Relaxed structures from a DFT study of Si on Ga's site at the As core of the Lomer edge dislocation in GaAs (F-43m)

They can include metastable forms and reference structures, such as a clean host or a free molecule. Learned potentials proposed many of the starting structures, and made any amorphous part.

The defect in the dipole's cell (As280Ga279Si, charge +1), relaxed in r2SCAN:
560
Lattice="19.9079 -20.1493 -2.0116 19.9108 20.1493 1.9971 0 0 16.0337" pbc="T T T"
Ga 19.953 -18.007 -0.005
As 22.043 -16.568 -0.009
As 18.069 -16.524 -0.012
Ga 20.436 -12.253 -0.009
Ga 24.428 -12.285 -0.01
Ga 16.544 -12.139 -0.006
Ga 12.63 -11.977 -0.004
As 26.507 -10.884 -0.011
As 18.53 -10.755 -0.007
As 22.449 -10.816 -0.01
As 10.615 -10.676 -0.004
As 14.636 -10.679 -0.006
Ga 8.636 -6.676 -0.003
Ga 12.596 -6.675 -0.005
Ga 16.493 -6.565 -0.006
Ga 20.358 -6.478 -0.008
Ga 24.362 -6.475 -0.01
Ga 28.445 -6.39 -0.011
Ga 32.585 -6.38 -0.012
As 10.615 -5.361 -0.004
As 6.731 -5.226 -0.003
As 14.501 -5.224 -0.005
As 18.349 -5.038 -0.008
As 22.308 -5.029 -0.009
As 26.341 -4.98 -0.011
As 34.703 -4.975 -0.013
As 30.51 -4.864 -0.012
Ga 9.398 -1.238 -0.004
Ga 11.832 -1.238 -0.004
Ga 5.553 -0.824 -0.002
Ga 15.674 -0.822 -0.007
Ga 1.537 -0.746 -0.001
Ga 19.684 -0.744 -0.008
Ga 23.714 -0.703 -0.009
Ga 37.332 -0.724 -0.014
Ga 27.783 -0.634 -0.011
Si 33.252 -0.566 -0.013
As 32.855 -1.963 1.926
As 19.567 -19.405 2.001
Ga 18.289 -15.099 1.996
Ga 22.258 -15.143 1.996
As 20.326 -13.678 1.994
As 24.345 -13.738 1.994
As 16.479 -13.518 1.998
Ga 18.526 -9.361 1.997
Ga 22.447 -9.37 1.995
Ga 26.492 -9.397 1.995
Ga 30.522 -9.401 1.992
Ga 10.616 -9.333 2
Ga 14.624 -9.333 1.999
As 8.607 -8.018 2.001
As 12.622 -8.017 1.999
As 16.575 -7.934 1.998
As 20.466 -7.901 1.996
As 24.456 -7.932 1.995
As 28.506 -7.876 1.995
Ga 10.616 -4.029 2
Ga 6.85 -3.866 2.001
Ga 14.384 -3.864 1.999
Ga 18.152 -3.626 1.997
Ga 22.116 -3.599 1.996
Ga 26.189 -3.532 1.996
Ga 34.867 -3.502 1.967
Ga 30.443 -3.362 1.97
As 8.793 -2.511 2
As 12.439 -2.512 2
As 5.127 -2.215 2.004
As 16.106 -2.213 1.998
As 20.04 -2.148 1.997
As 24.043 -2.119 1.996
As 37.017 -2.116 1.998
As 28.186 -2.022 1.997
Ga 8.184 1.909 2.002
Ga 13.049 1.91 1.998
Ga 4.055 2.096 2.003
Ga 17.177 2.099 1.997
Ga 21.188 2.145 1.996
Ga 25.125 2.204 1.998
Ga 35.91 2.205 2.021
Ga 28.801 2.658 1.987
Ga 32.277 2.679 2.033
As 10.615 3.108 2
As 6.239 3.467 2.002
As 14.991 3.469 1.998
As 19.096 3.584 1.997
As 23.067 3.635 1.997
As 26.779 3.917 1.989
As 34.287 3.94 1.993
As 30.531 4.258 1.982
Ga 8.598 7.718 2.001
Ga 12.633 7.719 1.999
Ga 16.712 7.866 1.998
Ga 20.704 7.899 1.996
Ga 24.6 8.003 1.994
Ga 28.513 8.167 1.993
As 10.615 9.245 2
As 14.63 9.268 1.999
As 18.69 9.338 1.998
As 22.613 9.392 1.995
As 26.506 9.466 1.994
Ga 24.651 13.582 1.995
Ga 16.778 13.676 1.999
Ga 20.784 13.669 1.997
As 18.833 15.121 1.997
As 22.793 15.11 1.996
Ga 19.96 -18.002 4.005
As 22.05 -16.565 4.001
As 18.082 -16.511 4.003
Ga 20.437 -12.252 3.999
Ga 24.429 -12.284 3.999
Ga 16.545 -12.14 4.003
Ga 12.629 -11.981 4.003
As 26.509 -10.884 3.999
As 18.531 -10.755 4.002
As 22.45 -10.815 3.998
As 10.615 -10.677 4.003
As 14.635 -10.682 4.002
Ga 8.635 -6.677 4.006
Ga 12.596 -6.675 4.004
Ga 16.493 -6.566 4.003
Ga 20.36 -6.478 4
Ga 24.366 -6.474 3.999
Ga 28.46 -6.373 3.994
Ga 32.584 -6.367 3.989
As 10.615 -5.362 4.004
As 6.73 -5.226 4.005
As 14.501 -5.225 4.003
As 18.35 -5.039 4.001
As 22.31 -5.029 4
As 26.345 -4.978 4
As 34.689 -4.949 3.982
As 30.527 -4.835 3.99
Ga 9.401 -1.238 4.004
Ga 11.834 -1.238 4.005
Ga 5.561 -0.823 4.008
Ga 15.674 -0.822 4.002
Ga 1.554 -0.745 4.011
Ga 19.684 -0.743 4.001
Ga 23.716 -0.7 4.002
Ga 37.349 -0.697 4.005
Ga 27.8 -0.62 4.008
Ga 33.262 -0.592 3.99
As 7.753 0.53 4.007
As 13.48 0.531 4.003
As 3.684 0.694 4.009
As 17.55 0.696 4.001
As 21.579 0.744 4.001
As 25.613 0.815 4.002
As 35.449 0.816 4.011
As 29.278 1.335 4.001
As 31.765 1.339 4.013
Ga 10.616 4.634 4.004
Ga 6.402 4.91 4.006
Ga 14.83 4.911 4.003
Ga 18.883 5.008 4.001
Ga 22.849 5.052 4.001
Ga 26.683 5.296 3.994
Ga 34.376 5.312 4.004
Ga 30.529 5.566 3.991
As 8.581 6.215 4.005
As 12.651 6.216 4.004
As 16.794 6.414 4.002
As 20.813 6.476 4.001
As 24.669 6.623 3.996
As 28.52 6.826 3.993
As 32.533 6.832 3.994
Ga 14.644 10.757 4.003
Ga 18.692 10.782 4.003
Ga 22.617 10.785 3.999
Ga 26.519 10.812 3.998
As 16.681 12.222 4.003
As 20.676 12.248 4.001
As 24.568 12.213 3.999
As 12.63 12.279 4.004
Ga 19.035 16.547 4.003
Ga 22.993 16.521 4.001
As 21.105 18.001 4.003
As 19.565 -19.405 6.005
Ga 18.297 -15.091 6.005
Ga 22.262 -15.14 6.005
As 20.332 -13.673 6.005
As 24.349 -13.736 6.004
As 16.478 -13.519 6.007
Ga 18.527 -9.361 6.006
Ga 22.448 -9.37 6.004
Ga 26.497 -9.391 6.001
Ga 30.525 -9.395 6
Ga 10.615 -9.335 6.008
Ga 14.623 -9.336 6.007
As 8.607 -8.02 6.009
As 12.622 -8.019 6.007
As 16.574 -7.936 6.007
As 20.466 -7.901 6.005
As 24.458 -7.932 6.003
As 28.511 -7.867 6.001
Ga 10.616 -4.029 6.008
Ga 6.85 -3.866 6.009
Ga 14.385 -3.864 6.008
Ga 18.154 -3.626 6.005
Ga 22.12 -3.598 6.004
Ga 26.207 -3.521 6.004
Ga 34.839 -3.512 5.999
Ga 30.516 -3.348 5.999
As 8.793 -2.511 6.008
As 12.44 -2.513 6.009
As 5.127 -2.215 6.011
As 16.107 -2.214 6.006
As 20.042 -2.149 6.005
As 24.049 -2.119 6.004
As 37.003 -2.118 6.001
As 28.212 -2.025 6.005
As 32.834 -2.018 5.984
Ga 8.187 1.91 6.011
Ga 13.049 1.911 6.007
Ga 4.061 2.098 6.013
Ga 17.176 2.099 6.005
Ga 21.186 2.146 6.005
Ga 25.122 2.206 6.007
Ga 35.935 2.216 6.011
Ga 28.789 2.68 6.005
Ga 32.26 2.686 6.011
As 10.617 3.109 6.009
As 6.244 3.468 6.011
As 14.99 3.47 6.007
As 19.094 3.585 6.006
As 23.063 3.636 6.005
As 26.767 3.928 6.002
As 34.284 3.932 6.002
As 30.523 4.275 6.002
Ga 8.599 7.72 6.009
Ga 12.634 7.721 6.008
Ga 16.711 7.868 6.006
Ga 20.703 7.9 6.005
Ga 24.6 8.002 6.001
Ga 28.514 8.164 5.999
As 10.616 9.248 6.009
As 14.63 9.27 6.008
As 18.689 9.338 6.007
As 22.614 9.392 6.003
As 26.507 9.464 6.001
Ga 24.65 13.581 6.004
Ga 16.766 13.693 5.999
Ga 20.782 13.67 6.006
As 18.832 15.122 6.007
As 22.793 15.109 6.005
Ga 19.96 -18.002 8.006
As 22.05 -16.566 8.008
As 18.082 -16.511 8.007
Ga 20.437 -12.251 8.01
Ga 24.431 -12.282 8.008
Ga 16.545 -12.14 8.009
Ga 12.629 -11.981 8.013
As 26.511 -10.88 8.007
As 18.531 -10.755 8.01
As 22.45 -10.815 8.008
As 10.614 -10.677 8.014
As 14.635 -10.682 8.012
Ga 8.636 -6.677 8.013
Ga 12.597 -6.675 8.011
Ga 16.494 -6.566 8.01
Ga 20.361 -6.478 8.008
Ga 24.369 -6.471 8.007
Ga 28.464 -6.371 8.006
Ga 32.583 -6.369 8.005
As 10.615 -5.362 8.012
As 6.731 -5.226 8.013
As 14.502 -5.225 8.011
As 18.35 -5.039 8.009
As 22.312 -5.029 8.008
As 26.348 -4.976 8.006
As 34.697 -4.966 8.004
As 30.525 -4.843 8.005
Ga 9.401 -1.239 8.012
Ga 11.834 -1.239 8.013
Ga 5.561 -0.823 8.015
Ga 15.674 -0.822 8.01
Ga 1.553 -0.743 8.016
Ga 19.684 -0.743 8.009
Ga 23.717 -0.699 8.008
Ga 37.338 -0.696 8.003
Ga 27.806 -0.62 8.006
Ga 33.241 -0.615 8.004
As 7.754 0.53 8.014
As 13.48 0.531 8.011
As 3.684 0.694 8.016
As 17.55 0.696 8.009
As 21.579 0.745 8.008
As 25.614 0.815 8.008
As 35.439 0.816 8.003
As 29.279 1.338 8.006
As 31.767 1.34 8.005
Ga 10.617 4.636 8.013
Ga 6.405 4.911 8.015
Ga 14.83 4.912 8.011
Ga 18.881 5.01 8.01
Ga 22.847 5.054 8.009
Ga 26.677 5.303 8.007
Ga 34.374 5.31 8.004
Ga 30.524 5.578 8.006
As 8.583 6.217 8.014
As 12.651 6.218 8.013
As 16.793 6.416 8.011
As 20.81 6.478 8.01
As 24.664 6.627 8.008
As 28.514 6.833 8.007
As 32.534 6.835 8.005
Ga 14.642 10.764 8.01
Ga 18.688 10.788 8.008
Ga 22.617 10.785 8.008
Ga 26.52 10.808 8.007
As 16.676 12.232 8.007
As 20.676 12.248 8.009
As 24.569 12.211 8.007
As 12.63 12.288 8.009
Ga 22.992 16.521 8.009
Ga 19.025 16.552 8.012
As 21.103 18 8.01
As 19.567 -19.405 10.01
Ga 18.289 -15.099 10.014
Ga 22.258 -15.143 10.012
As 20.327 -13.678 10.015
As 24.346 -13.738 10.011
As 16.479 -13.518 10.015
Ga 18.527 -9.361 10.014
Ga 22.448 -9.369 10.012
Ga 26.497 -9.391 10.012
Ga 30.525 -9.395 10.011
Ga 10.615 -9.332 10.017
Ga 14.624 -9.333 10.014
As 8.607 -8.018 10.018
As 12.623 -8.017 10.016
As 16.575 -7.934 10.015
As 20.467 -7.901 10.013
As 24.458 -7.931 10.01
As 28.511 -7.867 10.011
Ga 10.617 -4.029 10.016
Ga 6.85 -3.866 10.017
Ga 14.385 -3.864 10.016
Ga 18.154 -3.626 10.013
Ga 22.12 -3.598 10.012
Ga 26.207 -3.521 10.009
Ga 34.839 -3.512 10.01
Ga 30.517 -3.348 10.011
As 8.793 -2.511 10.016
As 12.44 -2.513 10.017
As 5.127 -2.215 10.019
As 16.107 -2.213 10.014
As 20.042 -2.149 10.013
As 24.049 -2.119 10.011
As 37.003 -2.118 10.005
As 28.212 -2.025 10.008
As 32.834 -2.018 10.024
Ga 8.187 1.91 10.018
Ga 13.049 1.911 10.015
Ga 4.061 2.098 10.02
Ga 17.176 2.099 10.013
Ga 21.185 2.146 10.012
Ga 25.122 2.206 10.01
Ga 35.935 2.216 9.994
Ga 28.789 2.68 10.008
Ga 32.26 2.686 9.998
As 10.617 3.11 10.017
As 6.244 3.468 10.018
As 14.99 3.47 10.015
As 19.094 3.585 10.014
As 23.063 3.636 10.013
As 26.767 3.928 10.011
As 34.284 3.932 10.007
As 30.523 4.275 10.01
Ga 8.601 7.723 10.018
Ga 12.634 7.724 10.016
Ga 16.709 7.871 10.015
Ga 20.701 7.903 10.014
Ga 24.599 8.002 10.014
Ga 28.514 8.164 10.014
As 10.617 9.252 10.017
As 14.629 9.275 10.016
As 18.686 9.344 10.015
As 22.613 9.392 10.013
As 26.507 9.464 10.014
Ga 24.651 13.581 10.011
Ga 16.769 13.686 10.015
Ga 20.782 13.671 10.014
As 18.831 15.122 10.014
As 22.793 15.109 10.013
Ga 19.953 -18.007 12.015
As 22.043 -16.568 12.017
As 18.069 -16.524 12.022
Ga 20.436 -12.252 12.017
Ga 24.428 -12.285 12.015
Ga 16.544 -12.139 12.018
Ga 12.63 -11.977 12.019
As 26.508 -10.884 12.014
As 18.53 -10.755 12.019
As 22.449 -10.815 12.016
As 10.615 -10.676 12.021
As 14.637 -10.679 12.019
Ga 8.635 -6.676 12.022
Ga 12.597 -6.674 12.02
Ga 16.494 -6.565 12.019
Ga 20.36 -6.478 12.017
Ga 24.366 -6.474 12.014
Ga 28.46 -6.373 12.018
Ga 32.584 -6.367 12.02
As 10.615 -5.361 12.021
As 6.73 -5.225 12.022
As 14.501 -5.224 12.02
As 18.35 -5.038 12.017
As 22.311 -5.029 12.016
As 26.345 -4.978 12.012
As 34.689 -4.949 12.027
As 30.527 -4.834 12.021
Ga 9.401 -1.238 12.02
Ga 11.834 -1.239 12.021
Ga 5.561 -0.823 12.023
Ga 15.674 -0.822 12.018
Ga 1.554 -0.745 12.022
Ga 19.684 -0.743 12.017
Ga 23.716 -0.7 12.013
Ga 37.348 -0.697 12.002
Ga 27.8 -0.62 12.004
Ga 33.262 -0.592 12.018
As 7.753 0.53 12.022
As 13.48 0.531 12.019
As 3.684 0.694 12.024
As 17.55 0.696 12.017
As 21.579 0.744 12.016
As 25.613 0.815 12.014
As 35.449 0.816 11.994
As 29.278 1.335 12.011
As 31.765 1.339 11.997
Ga 10.617 4.635 12.021
Ga 6.403 4.91 12.023
Ga 14.83 4.912 12.019
Ga 18.882 5.009 12.018
Ga 22.849 5.053 12.017
Ga 26.683 5.296 12.019
Ga 34.376 5.312 12.005
Ga 30.529 5.565 12.02
As 8.582 6.217 12.021
As 12.651 6.218 12.02
As 16.793 6.415 12.018
As 20.812 6.477 12.017
As 24.669 6.623 12.018
As 28.52 6.826 12.02
As 32.533 6.832 12.015
Ga 14.642 10.764 12.022
Ga 18.688 10.788 12.021
Ga 22.616 10.786 12.017
Ga 26.518 10.812 12.017
As 16.676 12.232 12.024
As 20.675 12.249 12.018
As 24.567 12.213 12.016
As 12.63 12.288 12.024
Ga 22.992 16.521 12.017
Ga 19.025 16.553 12.017
As 21.103 18 12.016
As 19.542 -19.405 14.022
Ga 18.288 -15.099 14.022
Ga 22.256 -15.144 14.021
As 20.325 -13.678 14.021
As 24.344 -13.739 14.02
As 16.478 -13.519 14.023
Ga 18.526 -9.361 14.022
Ga 22.447 -9.37 14.02
Ga 26.492 -9.397 14.018
Ga 30.522 -9.401 14.018
Ga 10.616 -9.332 14.025
Ga 14.624 -9.332 14.023
As 8.608 -8.018 14.026
As 12.623 -8.016 14.024
As 16.575 -7.934 14.023
As 20.466 -7.901 14.021
As 24.456 -7.932 14.018
As 28.506 -7.876 14.016
Ga 10.616 -4.029 14.025
Ga 6.85 -3.865 14.026
Ga 14.384 -3.864 14.025
Ga 18.152 -3.626 14.022
Ga 22.116 -3.599 14.02
Ga 26.19 -3.532 14.017
Ga 34.867 -3.502 14.041
Ga 30.445 -3.361 14.04
As 8.793 -2.511 14.025
As 12.439 -2.512 14.026
As 5.126 -2.215 14.027
As 16.106 -2.213 14.023
As 20.04 -2.148 14.021
As 24.044 -2.119 14.019
As 37.017 -2.116 14.008
As 28.186 -2.023 14.016
Ga 8.184 1.909 14.027
Ga 13.049 1.911 14.023
Ga 4.055 2.096 14.029
Ga 17.177 2.099 14.021
Ga 21.188 2.145 14.02
Ga 25.124 2.204 14.018
Ga 35.91 2.205 13.984
Ga 28.801 2.658 14.025
Ga 32.277 2.678 13.977
As 10.615 3.109 14.025
As 6.24 3.467 14.027
As 14.991 3.469 14.023
As 19.095 3.585 14.022
As 23.066 3.636 14.021
As 26.779 3.917 14.024
As 34.286 3.94 14.016
As 30.531 4.258 14.029
Ga 8.599 7.72 14.026
Ga 12.633 7.721 14.025
Ga 16.711 7.868 14.023
Ga 20.704 7.899 14.022
Ga 24.6 8.003 14.021
Ga 28.513 8.166 14.02
As 10.616 9.247 14.025
As 14.63 9.27 14.024
As 18.689 9.338 14.023
As 22.613 9.392 14.021
As 26.506 9.466 14.021
Ga 24.65 13.582 14.02
Ga 16.766 13.693 14.031
Ga 20.782 13.671 14.022
As 18.831 15.123 14.022
As 22.792 15.11 14.022
As 32.854 -1.964 14.082
As 7.748 0.529 16.031
As 13.479 0.531 16.028
As 3.673 0.692 16.033
As 17.55 0.696 16.026
As 21.58 0.744 16.025
As 25.612 0.816 16.025
As 35.392 0.784 16.019
As 29.296 1.296 16.023
As 31.819 1.339 16.022
Ga 10.616 4.634 16.029
Ga 6.402 4.909 16.031
Ga 14.83 4.911 16.028
Ga 18.883 5.008 16.026
Ga 22.85 5.052 16.025
Ga 26.682 5.298 16.024
Ga 34.373 5.314 16.021
Ga 30.53 5.575 16.022
As 8.58 6.215 16.03
As 12.651 6.216 16.028
As 16.794 6.414 16.027
As 20.813 6.476 16.026
As 24.668 6.624 16.024
As 28.518 6.829 16.023
As 32.535 6.838 16.021
Ga 14.644 10.757 16.029
Ga 18.692 10.782 16.027
Ga 22.617 10.786 16.025
Ga 26.518 10.813 16.024
As 16.681 12.223 16.027
As 20.676 12.248 16.026
As 24.567 12.213 16.024
As 12.63 12.279 16.029
Ga 19.035 16.547 16.026
Ga 22.993 16.521 16.026
As 21.104 18.001 16.024
